Computed values

BiAg3Pd4 (space group #139) was studied in r²SCAN, where its N_4d(EF) of Pd in states/(eV·Pd atom) equals 0.26, its N_4d(EF) of Ag in states/(eV·Ag atom) equals 0.054, its N_6s(EF) of Bi in states/(eV·Bi atom) equals 0.10 and its N_6p(EF) of Bi in states/(eV·Bi atom) equals 0.52.

AuPd2Zr (space group #139) was studied in r²SCAN, where its N_4d(EF) of Zr in states/(eV·Zr atom) equals 0.64, its N_4d(EF) of Pd in states/(eV·Pd atom) equals 0.082 and its N_5d(EF) of Au in states/(eV·Au atom) equals 0.067.

Within r²SCAN, Ga2ZnPt4Sc (space group #123) is found to have a N_3d(EF) of Sc in states/(eV·Sc atom) of 0.35, a N_5d(EF) of Pt in states/(eV·Pt atom) of 0.18, a N_3d(EF) of Zn in states/(eV·Zn atom) of 0.006, a N_4s(EF) of Ga in states/(eV·Ga atom) of 0.064 and a N_4p(EF) of Ga in states/(eV·Ga atom) of 0.29.

Within r²SCAN, Sn2Pd9Sb (space group #123) is found to have a N_4d(EF) of Pd in states/(eV·Pd atom) of 0.20, a N_5s(EF) of Sn in states/(eV·Sn atom) of 0.022, a N_5p(EF) of Sn in states/(eV·Sn atom) of 0.23, a N_5s(EF) of Sb in states/(eV·Sb atom) of 0.036 and a N_5p(EF) of Sb in states/(eV·Sb atom) of 0.60.

Within r²SCAN, Zn2PdHf (space group #216) is found to have a N_5d(EF) of Hf in states/(eV·Hf atom) of 0.96, a N_4d(EF) of Pd in states/(eV·Pd atom) of 0.15 and a N_3d(EF) of Zn in states/(eV·Zn atom) of 0.014.

Co12Eu2P7 (space group #174) was studied in r²SCAN, where its N_5d(EF) of Eu in states/(eV·Eu atom) equals 0.26, its N_4f(EF) of Eu in states/(eV·Eu atom) equals 1.57, its N_3d(EF) of Co in states/(eV·Co atom) equals 0.30 and its N_3p(EF) of P in states/(eV·P atom) equals 0.12.

Within r²SCAN, GaAuY (space group #12) is found to have a N_4d(EF) of Y in states/(eV·Y atom) of 0.51, a N_5d(EF) of Au in states/(eV·Au atom) of 0.063, a N_4s(EF) of Ga in states/(eV·Ga atom) of 0.024 and a N_4p(EF) of Ga in states/(eV·Ga atom) of 0.30.

Within r²SCAN, Al3Pd2Sr3 (space group #62) is found to have a N_4d(EF) of Sr in states/(eV·Sr atom) of 0.58, a N_4d(EF) of Pd in states/(eV·Pd atom) of 0.24 and a N_3p(EF) of Al in states/(eV·Al atom) of 0.86.

GdTe3 (space group Cmcm) was studied in r2SCAN+rVV10, where its N_5d(EF) of Gd in states/(eV·Gd atom) equals 0.034, its N_4f(EF) of Gd in states/(eV·Gd atom) equals 0.018, its N_5s(EF) of Te in states/(eV·Te atom) equals 0.016 and its N_5p(EF) of Te in states/(eV·Te atom) equals 0.22.

Al6Ga12Pd (space group #148) was studied in r²SCAN, where its N_4d(EF) of Pd in states/(eV·Pd atom) equals 0.20, its N_4s(EF) of Ga in states/(eV·Ga atom) equals 0.089, its N_4p(EF) of Ga in states/(eV·Ga atom) equals 0.26 and its N_3p(EF) of Al in states/(eV·Al atom) equals 0.19.

Within r²SCAN, Mn3P2 (manganese(II) phosphide) (space group #12) is found to have a N_3d(EF) of Mn in states/(eV·Mn atom) of 0.58 and a N_3p(EF) of P in states/(eV·P atom) of 0.15.

Ti4C2AsS (space group #187) was studied in r²SCAN, where its N_3d(EF) of Ti in states/(eV·Ti atom) equals 0.67, its N_2p(EF) of C in states/(eV·C atom) equals 0.057, its N_4s(EF) of As in states/(eV·As atom) equals 0.012, its N_4p(EF) of As in states/(eV·As atom) equals 0.33 and its N_3p(EF) of S in states/(eV·S atom) equals 0.055.

Within r²SCAN, Ir4YCa (space group #216) is found to have a N_3d(EF) of Ca in states/(eV·Ca atom) of 0.10, a N_4d(EF) of Y in states/(eV·Y atom) of 0.23 and a N_5d(EF) of Ir in states/(eV·Ir atom) of 1.19.

Within r²SCAN, Pt3ThSi (space group #107) is found to have a N_6d(EF) of Th in states/(eV·Th atom) of 0.38, a N_5f(EF) of Th in states/(eV·Th atom) of 0.19, a N_5d(EF) of Pt in states/(eV·Pt atom) of 0.18 and a N_3p(EF) of Si in states/(eV·Si atom) of 0.31.

Within r²SCAN, InPt6Fe (space group #123) is found to have a N_3d(EF) of Fe in states/(eV·Fe atom) of 0.22, a N_5d(EF) of Pt in states/(eV·Pt atom) of 0.82, a N_5s(EF) of In in states/(eV·In atom) of 0.049 and a N_5p(EF) of In in states/(eV·In atom) of 0.090.

Within r²SCAN, Ga2ZnMg9 (space group #123) is found to have a N_3d(EF) of Zn in states/(eV·Zn atom) of 0.006, a N_4s(EF) of Ga in states/(eV·Ga atom) of 0.051 and a N_4p(EF) of Ga in states/(eV·Ga atom) of 0.62.

Ni4ZrGe2 (space group #136) was studied in r²SCAN, where its N_4d(EF) of Zr in states/(eV·Zr atom) equals 0.92, its N_3d(EF) of Ni in states/(eV·Ni atom) equals 0.80, its N_4s(EF) of Ge in states/(eV·Ge atom) equals 0.025 and its N_4p(EF) of Ge in states/(eV·Ge atom) equals 0.38.

Within r2SCAN+rVV10, WO2I2 (space group P4/mmm) is found to have a N_5d(EF) of W in states/(eV·W atom) of 0.12, a N_2p(EF) of O in states/(eV·O atom) of 0.009 and a N_5p(EF) of I in states/(eV·I atom) of 0.34.

B1 cerium antimonide was studied in r2SCAN+rVV10, where its N_5d(EF) of Ce in states/(eV·Ce atom) equals 0.021, its N_4f(EF) of Ce in states/(eV·Ce atom) equals 0.87, its N_5s(EF) of Sb in states/(eV·Sb atom) equals 0.00 and its N_5p(EF) of Sb in states/(eV·Sb atom) equals 0.008.

AuPt6B3 (space group #1) was studied in r²SCAN, where its N_5d(EF) of Pt in states/(eV·Pt atom) equals 0.31, its N_5d(EF) of Au in states/(eV·Au atom) equals 0.15 and its N_2p(EF) of B in states/(eV·B atom) equals 0.22.

Within r²SCAN, Ca2NiRh3Ga4 (space group P-4m2) is found to have a N_3d(EF) of Ca in states/(eV·Ca atom) of 0.23, a N_3d(EF) of Ni in states/(eV·Ni atom) of 0.26, a N_4d(EF) of Rh in states/(eV·Rh atom) of 0.36, a N_4s(EF) of Ga in states/(eV·Ga atom) of 0.055 and a N_4p(EF) of Ga in states/(eV·Ga atom) of 0.34.

Sc2AuGa2 (space group P4/mbm) was studied in r²SCAN, where its N_3d(EF) of Sc in states/(eV·Sc atom) equals 0.85, its N_5d(EF) of Au in states/(eV·Au atom) equals 0.10, its N_4s(EF) of Ga in states/(eV·Ga atom) equals 0.025 and its N_4p(EF) of Ga in states/(eV·Ga atom) equals 0.21.

AuPd3Fe (space group #15) was studied in r²SCAN, where its N_3d(EF) of Fe in states/(eV·Fe atom) equals 0.85, its N_4d(EF) of Pd in states/(eV·Pd atom) equals 0.39 and its N_5d(EF) of Au in states/(eV·Au atom) equals 0.15.

PtSr2Ge3 (space group #25) was studied in r²SCAN, where its N_4d(EF) of Sr in states/(eV·Sr atom) equals 0.32, its N_5d(EF) of Pt in states/(eV·Pt atom) equals 0.30, its N_4s(EF) of Ge in states/(eV·Ge atom) equals 0.014 and its N_4p(EF) of Ge in states/(eV·Ge atom) equals 0.32.

AlAg3 (space group #44) was studied in r²SCAN, where its N_4d(EF) of Ag in states/(eV·Ag atom) equals 0.047 and its N_3p(EF) of Al in states/(eV·Al atom) equals 0.43.

Sn2ZnPdBa (space group #119) was studied in r²SCAN, where its N_5d(EF) of Ba in states/(eV·Ba atom) equals 0.43, its N_4d(EF) of Pd in states/(eV·Pd atom) equals 0.24, its N_3d(EF) of Zn in states/(eV·Zn atom) equals 0.011, its N_5s(EF) of Sn in states/(eV·Sn atom) equals 0.045 and its N_5p(EF) of Sn in states/(eV·Sn atom) equals 0.44.

Within r²SCAN, MgCu5Zn7 (space group Imm2) is found to have a N_3d(EF) of Cu in states/(eV·Cu atom) of 0.054 and a N_3d(EF) of Zn in states/(eV·Zn atom) of 0.004.

In4IrRhLa2 (space group #38) was studied in r²SCAN, where its N_5d(EF) of La in states/(eV·La atom) equals 0.54, its N_4f(EF) of La in states/(eV·La atom) equals 0.063, its N_4d(EF) of Rh in states/(eV·Rh atom) equals 0.28, its N_5d(EF) of Ir in states/(eV·Ir atom) equals 0.30, its N_5s(EF) of In in states/(eV·In atom) equals 0.056 and its N_5p(EF) of In in states/(eV·In atom) equals 0.28.

Within r²SCAN, Ga6MnY2 (space group #225) is found to have a N_4d(EF) of Y in states/(eV·Y atom) of 0.36, a N_3d(EF) of Mn in states/(eV·Mn atom) of 0.39, a N_4s(EF) of Ga in states/(eV·Ga atom) of 0.023 and a N_4p(EF) of Ga in states/(eV·Ga atom) of 0.15.

A15 Nb3Si was studied in r²SCAN, where its N_4d(EF) of Nb in states/(eV·Nb atom) equals 1.44 and its N_3p(EF) of Si in states/(eV·Si atom) equals 0.34.

Ga5Pt3Y2 (space group #36) was studied in r²SCAN, where its N_4d(EF) of Y in states/(eV·Y atom) equals 0.58, its N_5d(EF) of Pt in states/(eV·Pt atom) equals 0.21, its N_4s(EF) of Ga in states/(eV·Ga atom) equals 0.050 and its N_4p(EF) of Ga in states/(eV·Ga atom) equals 0.34.

PuIr2 (space group Fd-3m) was studied in r²SCAN, where its N_6d(EF) of Pu in states/(eV·Pu atom) equals 0.35, its N_5f(EF) of Pu in states/(eV·Pu atom) equals 2.14 and its N_5d(EF) of Ir in states/(eV·Ir atom) equals 0.49.